First-principles data

Q: What does PBEsol give for In2ScGaO6 [P-6m2]?
A: The lowest zone-centre optic mode frequency (negative when imaginary) is 76.83 cm-1.